* shorted MIM structure with TiN(001) plates and a (001)-oriented P4mm PbTiO3 insulator, 16 cation planes thick, ending in TiO2 below and PbO above, rock-salt TiN strained to fit the film, abrupt single-domain model, polarized away from the top interface, planes counted from the interface that the polarization points away from: r2SCAN+rVV10 (remark: not checked against measurements; the electrode is strained by up to 8.1%) density of states at the Fermi level in cation plane 1 0.10 per eV per cation, density of states at the Fermi level in cation plane 2 0.58 per eV per cation, density of states at the Fermi level in cation plane 3 0.0094 per eV per cation, density of states at the Fermi level in cation plane 4 0.39 per eV per cation, density of states at the Fermi level in cation plane 5 0.0040 per eV per cation, density of states at the Fermi level in cation plane 6 0.33 per eV per cation
* tetragonal (P4mm) BaTiO3(001) sandwiched between short-circuited Ag(001) electrodes, 16 cation planes thick, ending in TiO2 below and BaO above, fcc Ag strained to fit the film, abrupt single-domain model, polarized toward the top interface, planes counted from the interface that the polarization points away from: r2SCAN+rVV10 (remark: not checked against measurements) density of states at the Fermi level in cation plane 1 0.071 per eV per cation, density of states at the Fermi level in cation plane 2 0.0020 per eV per cation, density of states at the Fermi level in cation plane 3 0.039 per eV per cation, density of states at the Fermi level in cation plane 4 0.00059 per eV per cation, density of states at the Fermi level in cation plane 5 0.055 per eV per cation, density of states at the Fermi level in cation plane 6 0.00067 per eV per cation
* short-circuited NbN(111)/Al0.67Sc0.33N(0001)/NbN(111) capacitor with a wurtzite film and N-terminated electrodes, thickness 8 cation layers, zigzag-chain ordering of the minority cation, B1-NbN strained to the film's in-plane lattice, single domain, abrupt interfaces, P pointing from the first layer to the last: r2SCAN+rVV10 (remark: not checked against measurements; the electrode is strained by up to 5.0%; an electrode reconstructed) density of states at the Fermi level in cation plane 1 0.0036 per eV per cation, density of states at the Fermi level in cation plane 2 0.00027 per eV per cation, density of states at the Fermi level in cation plane 3 2.8e-05 per eV per cation, density of states at the Fermi level in cation plane 4 6.3e-06 per eV per cation, density of states at the Fermi level in cation plane 5 2.3e-05 per eV per cation, density of states at the Fermi level in cation plane 6 0.00015 per eV per cation
* Ni(111)/w-Al0.75Sc0.25N(0001)/Ni(111) capacitor in short circuit, 8 cation layers, cation-ordered alloy with the minority species in zigzag chains, face-centered cubic Ni strained into lattice match with the film, sharp-interface monodomain model, layers indexed from the interface at the tail of P: r2SCAN+rVV10 (remark: not checked against measurements) density of states at the Fermi level in cation plane 1 0.012 per eV per cation, density of states at the Fermi level in cation plane 2 0.0015 per eV per cation, density of states at the Fermi level in cation plane 3 0.00016 per eV per cation, density of states at the Fermi level in cation plane 4 4.1e-05 per eV per cation, density of states at the Fermi level in cation plane 5 0.00013 per eV per cation, density of states at the Fermi level in cation plane 6 0.00068 per eV per cation
* polar Pca2_1 Hf0.5Zr0.5O2(001) slab between the (110) faces of two molybdenum electrodes shorted together, 8 cation planes thick, ordered alloy, bcc Mo strained to fit the film, abrupt single-domain model, polarization counted from cubic fluorite, with Ta in place of all the outermost cations and 1/2 O added for each outermost cation at its top interface, polarized toward the top interface, planes counted from the interface that the polarization points away from: r2SCAN+rVV10 (remark: not checked against measurements) density of states at the Fermi level in cation plane 1 0.088 per eV per cation, density of states at the Fermi level in cation plane 2 0.0056 per eV per cation, density of states at the Fermi level in cation plane 3 0.00028 per eV per cation, density of states at the Fermi level in cation plane 4 2.7e-05 per eV per cation, density of states at the Fermi level in cation plane 5 7.9e-05 per eV per cation, density of states at the Fermi level in cation plane 6 0.00084 per eV per cation
* shorted capacitor of polar (Pca21) Hf0.5Zr0.5O2 (001) on Ti-ended TiN(111) and under W(110), 8 cation planes thick, ordered alloy, rock-salt TiN and bcc W strained to fit the film, abrupt single-domain model, polarization counted from cubic fluorite, polarized away from the top interface, planes counted from the interface that the polarization points away from: r2SCAN+rVV10 (remark: not checked against measurements; the film became distorted at an interface) density of states at the Fermi level in cation plane 1 0.12 per eV per cation, density of states at the Fermi level in cation plane 2 0.0076 per eV per cation, density of states at the Fermi level in cation plane 3 0.00051 per eV per cation, density of states at the Fermi level in cation plane 4 0.00010 per eV per cation, density of states at the Fermi level in cation plane 5 0.00056 per eV per cation, density of states at the Fermi level in cation plane 6 0.0088 per eV per cation
* polar Pca2_1 Hf0.5Zr0.5O2(001) slab between the (110) faces of two iridium electrodes shorted together, 8 cation planes thick, ordered alloy, fcc Ir strained to fit the film, abrupt single-domain model, polarization counted from cubic fluorite, polarized from bottom to top, with one O vacancy in the outermost layer at the top interface, one per 79 Å², neutral cell, planes counted from the interface that the polarization points away from: r2SCAN+rVV10 (remark: not checked against measurements) density of states at the Fermi level in cation plane 1 0.050 per eV per cation, density of states at the Fermi level in cation plane 2 0.0041 per eV per cation, density of states at the Fermi level in cation plane 3 0.00022 per eV per cation, density of states at the Fermi level in cation plane 4 1.6e-05 per eV per cation, density of states at the Fermi level in cation plane 5 3.9e-05 per eV per cation, density of states at the Fermi level in cation plane 6 0.00048 per eV per cation
* shorted MIM structure with VN(001) plates and a (001)-oriented P4mm KNbO3 insulator, 17 cation planes thick, ending in NbO2, rock-salt VN strained to fit the film, abrupt single-domain model, planes counted from the interface that the polarization points away from: r2SCAN+rVV10 (remark: not checked against measurements) density of states at the Fermi level in cation plane 1 0.38 per eV per cation, density of states at the Fermi level in cation plane 2 0.0067 per eV per cation, density of states at the Fermi level in cation plane 3 0.39 per eV per cation, density of states at the Fermi level in cation plane 4 0.0042 per eV per cation, density of states at the Fermi level in cation plane 5 0.23 per eV per cation, density of states at the Fermi level in cation plane 6 0.0029 per eV per cation
* a shorted capacitor of polar (Pca21) Hf0.5Zr0.5O2 (001) between Ti-ended TiN(111) electrodes, 8 cation planes thick, ordered alloy, rock-salt TiN strained to fit the film, abrupt single-domain model, polarization counted from cubic fluorite, with 1 O removed for each outermost cation at its top interface, polarized away from the top interface, planes counted from the interface that the polarization points away from: r2SCAN+rVV10 (remark: not checked against measurements; the film became distorted at an interface) density of states at the Fermi level in cation plane 1 0.48 per eV per cation, density of states at the Fermi level in cation plane 2 0.027 per eV per cation, density of states at the Fermi level in cation plane 3 0.0031 per eV per cation, density of states at the Fermi level in cation plane 4 0.00033 per eV per cation, density of states at the Fermi level in cation plane 5 0.00087 per eV per cation, density of states at the Fermi level in cation plane 6 0.013 per eV per cation
* (0001)-oriented wurtzite-type Al0.67Sc0.33N between Zr-terminated ZrB2(0001) electrodes at zero bias, 8 cation planes thick, ordered alloy with zigzag chains of the rarer cation, AlB2-type ZrB2 strained to fit the film, abrupt single-domain model, planes counted from the interface that the polarization points away from: r2SCAN+rVV10 (remark: not checked against measurements) density of states at the Fermi level in cation plane 1 0.12 per eV per cation, density of states at the Fermi level in cation plane 2 0.045 per eV per cation, density of states at the Fermi level in cation plane 3 0.019 per eV per cation, density of states at the Fermi level in cation plane 4 0.0038 per eV per cation, density of states at the Fermi level in cation plane 5 0.0011 per eV per cation, density of states at the Fermi level in cation plane 6 0.0027 per eV per cation
* tetragonal (P4mm) KNbO3(001) sandwiched between short-circuited Pt(001) electrodes, 17 cation planes thick, ending in KO, fcc Pt strained to fit the film, abrupt single-domain model, planes counted from the interface that the polarization points away from: r2SCAN+rVV10 (remark: not checked against measurements) density of states at the Fermi level in cation plane 1 0.026 per eV per cation, density of states at the Fermi level in cation plane 2 0.028 per eV per cation, density of states at the Fermi level in cation plane 3 0.00095 per eV per cation, density of states at the Fermi level in cation plane 4 0.0019 per eV per cation, density of states at the Fermi level in cation plane 5 3.2e-05 per eV per cation, density of states at the Fermi level in cation plane 6 0.00017 per eV per cation
* tetragonal (P4mm) PbTiO3(001) sandwiched between short-circuited Rh(001) electrodes, 17 cation planes thick, ending in TiO2, fcc Rh strained to fit the film, abrupt single-domain model, planes counted from the interface that the polarization points away from: r2SCAN+rVV10 (remark: not checked against measurements) density of states at the Fermi level in cation plane 1 0.077 per eV per cation, density of states at the Fermi level in cation plane 2 0.0070 per eV per cation, density of states at the Fermi level in cation plane 3 0.0022 per eV per cation, density of states at the Fermi level in cation plane 4 0.00028 per eV per cation, density of states at the Fermi level in cation plane 5 9.4e-05 per eV per cation, density of states at the Fermi level in cation plane 6 1.8e-05 per eV per cation